Calculated properties

Compound & System & Theory & Remark & Log10 of the uptake rate on W(110) over that on SiOCH (150 °C) & Log10 of the uptake rate on W(110) over that on SiOCH (250 °C) & Log10 of the uptake rate on W(110) over that on SiOCH (350 °C) \\
\hline
bare W(110) vs. methylated a-SiO2 as a SiOCH model (2.8 nm⁻² Si-CH3, 1.4 nm⁻² OH) & initial uptake of tetrakis(dimethylamido)hafnium after the inhibitor acetylacetone (enol) (100 Pa; a full layer wherever it stays), precursor pressure of 10 Pa & transition-state theory on rev-vdW-DF2//r2SCAN+rVV10 (no better than guessing on published processes) & this method missed its lab check on sticking probabilities; first steps on ideal surfaces, not a film's selectivity; one patch of a glass that a learned potential made; the slab may have a lower form; this approach missed its lab check on selectivity; uptake on SiOCH may be too high; uptake on W(110) may be too high & -23.7 & -21.2 & -19.5 \\